At the DD-PBE0 on HSE06 geometries level, gallium-site palladium in zinc-blende GaAs (charge -1, spin 1, about C3v symmetry, nucleus: As with 3 Ga at 2.41 Å and 1 Pd at 2.46 Å, 2.46 Å from the atom with the most spin) (remark: the ground state is unsure; sensitive to the k-mesh; rough, as it's sensitive to the k-mesh; the isotropic part lacks core polarization) shows an isotropic ⁷⁵As hyperfine coupling a of -17.7 MHz and an axial ⁷⁵As hyperfine coupling b (A∥ = a + 2b) of -2.52 MHz.